* rhombohedral LaK₃Br₆ [#148], (112̄0) face, 16.5 Å thick film: PET-OMat-S (machine-learned potential) surface energy per unit area 0.17 J/m2
* orthorhombic SnMgBaAs₂ [#36], (100) face, 9.1 Å thick film: N12-SX calculated band-gap energy 0.79 eV
* orthorhombic Al₂Ga₂ZnMgO₈ [#44]: MACE-MPA-0 (machine-learned potential) formation energy per atom -2.53 eV/atom
* inverse Heusler CoFe₂Si, Ni_Co, 1 of 8 replaced: DFT (LDA) N(E) within ~0.4 eV of EF 0.785 states/eV per atom, spin polarization near EF -19.72 %, total magnetization of the cell 37.87 μ_B, largest atomic spin magnetic moment 2.498 μ_B
* orthorhombic aluminum oxychloride [#29], two-dimensional crystal, 2L: rMS-RPBEl CBM depth below vacuum 3.19 eV
* Ag4Hf2S4TeSe [Cm]: PET-OMAD-S (machine-learned potential) average volume per atom 23.3 A^3/atom
* tetragonal ZrPdAs₂ [#129], (100) face, 13.5 Å thick film: MS-PBEl work function Φ 4.39 eV
* tetragonal Ir₅VNb₄ [#123], (110) face, 4.0 Å thick film: rev-vdW-DF2 (remark: doubtful) N(E) within ~0.2 eV of EF 1.174 states/eV per atom
* rhombohedral AlRu₂BiO₆ [#146], V_Ru⁰ (site 2 of 2), 40 atoms per supercell, pure elements as reference: DFT-PBEsol ΔEf -1.61 eV
* ThCr2Si2-type Rh₂BaAs₂, (101) face, 3.8 Å thick film: DFT-r2SCAN avg. NN distance rNN 2.552 angstrom, film thickness t from the outermost nuclear positions 2.575 angstrom, minimum atomic pair distance r_min 2.354 angstrom
* epsilon-ditungsten carbide, Na_W, 1 of 18 replaced: DFT-PBEsol N(E) within ~0.4 eV of EF 0.462 states/eV per atom
* VO, (11-20) film, about 9 Å thick, with S for the outermost O: DFT-PBEsol avg. NN distance rNN 2.075 angstrom, distance between the outermost atomic planes 9.216 angstrom, shortest interatomic distance between a substituted site and the remainder of the film 2.259 angstrom
* monoclinic Al₂B₄As₃PSb₂ [#8]: PET-OMAD-S (machine-learned potential) formation energy per atom 0.08 eV/atom
* tetragonal CoFe₇ [#139], Ni_Fe (site 1 of 3), 1 of 28 replaced: DFT-r2SCAN (remark: doubtful: it includes the strain energy of another functional's geometry) substitution energy E_sub -0.55 eV
* monoclinic HgAuS [#12], (001) face, 12.9 Å thick film: EV93 work function Φ 4.27 eV
* rhombohedral Ga₂Ir₂Ta₂Zr [#166]: DFT-PBEsol (remark: without LO-TO splitting) top zone-centre optical mode 229 1/cm
* hexagonal Al₆ZrSc₂ [#191]: DFT-r2SCAN lattice parameter along the a axis 7.681 angstrom, lattice parameter c 3.190 angstrom, theoretical density 3.495 g/cc, avg. NN distance rNN 2.712 angstrom, minimum atomic pair distance r_min 2.559 angstrom
* tetragonal AuRh₂Hf₂ [#127], (100) face, 7.4 Å thick film: DFT-PBEsol surface energy per unit area 2.02 J/m2
* monoclinic TiSc₄O₄Se₄ [#12], (100) face, 19.7 Å thick film: vdW-DF-C09 N(E) within ~0.2 eV of EF 0.114 states/eV per atom
* orthorhombic LaBaNO [#29], Nᵢ⁰, 32-atom simulation cell: PBEsol+D3(BJ) total magnetization of the cell 1 μ_B, largest atomic spin magnetic moment 0.358 μ_B
* monoclinic Ga₃In₃Sc₂N₈ [#8], V_Ga⁰ (site 3 of 3), 32-atom simulation cell: HSE12s (remark: doubtful: the cell, or its vacuum, may be too small for this result) calculated largest gap near EF 1.580 eV, calculated energy of the lowest unoccupied state relative to the highest occupied state 1.580 eV, total magnetization of the cell 1 μ_B, largest atomic spin magnetic moment 0.582 μ_B
* trigonal Ga₂Pt₂Rh [#164], (101̄0) face, 10.7 Å thick film: DFT-HSE06 (remark: doubtful: it includes the strain energy of another functional's geometry) surface energy per unit area 2.00 J/m2
* TiHfZr7 [P-6m2]: PET-OMAD-S (machine-learned potential) formation energy per atom 0.01 eV/atom
* monoclinic Cr₅S₈ [#12], P_S (site 2 of 3), 1 of 16 replaced: DFT-PBEsol (remark: not the ground state) N(E) within ~0.4 eV of EF 0.528 states/eV per atom, spin polarization near EF 24.84 %, total magnetization of the cell 21.96 μ_B, largest atomic spin magnetic moment 2.383 μ_B